According to r2SCAN meta-GGA, Si replacing B at a full screw dislocation in boron nitride (No. 216) (Burgers vector 1/2⟨110⟩, line along ⟨110⟩, lowest core structure found, one defect per 10.2 Å of line) has a distance from Si to its nearest atom (at the core, charge +1) of 1.64 Å, a Löwdin charge of Si (at the core, charge +1) of 1.63 e, a distance of its best site from the core's centre (charge +1) of 1.9 Å and an excess Voronoi volume of its best site in the clean core (charge +1) of 1.1 %. At the GGA-PBEsol level, dimolybdenum carbide (No. 60) (ζ-Fe2N-type structure, axes a < c < b, in tension along [100], other stresses relaxed) (remark: not checked against measurements) shows an engineering tensile strain at the peak stress of 15 %. According to HSE06 hybrid DFT, an O vacancy next to 2 substitutional N on 2 neighboring O sites, near the interface of amorphous SiO2 on amorphous InGaZnO4 (0.3 Å into the amorphous SiO2 from interface 1) (remark: one site in one model; the defect moves or rebonds away from this site) has a net spin moment (charge state 0) of 0.00 μB. At the LAK on r2SCAN geometries level, an O atom (bonded to 3 In and 1 Ga; 4.00 Å from the defect) at an O vacancy holding one H (charge -1; as H on metal; the missing O was bonded to 4 In; nearest metals In at 2.1 Å, In at 2.2 Å, In at 2.3 Å, In at 2.4 Å and Ga at 2.7 Å) in amorphous In-Ga oxide (In:Ga = 2:1) (remark: such values missed their lab check; a learned potential made the glass; it may ionize in a larger cell; metals trap two of the electrons, and in HSE06 such forms are almost never as stable as charge +1) shows a quadrupole coupling C_Q of ¹⁷O of -2.36 MHz.